r2SCAN+D3(BJ) run on HgInTeI (P3m1), (0001) in-plane biaxial strain of -0.8% finished: hole effective mass mh* harmonically averaged over directions = 0.358 mₑ, E_strain = 0.721 meV per atom, average in-plane stress (σxx + σyy)/2 (tensile > 0) = -0.395 GPa
HLE17 run on Mg2Si3 (Pnnm) (remark: doubtful) finished: density of electronic states g(E) within roughly 0.2 eV on either side of the Fermi level = 0.464 states/eV per atom
PBEsol run on VTi2 (Fd-3m) finished: density of electronic states g(E) within roughly 0.2 eV on either side of the Fermi level = 2.145 states/eV per atom, spin polarisation near the Fermi level = -30.97 %, elastic tensor component C11 = 138.6 GPa, elastic tensor component C12 = 105.2 GPa, elastic tensor component C44 = -7.37 GPa, largest on-site spin moment = 0.472 Bohr magnetons
LDA run on La2FeTe (R-3m), in the La2GaTe lattice finished: magnetic moment per atom = 0.34 μB per atom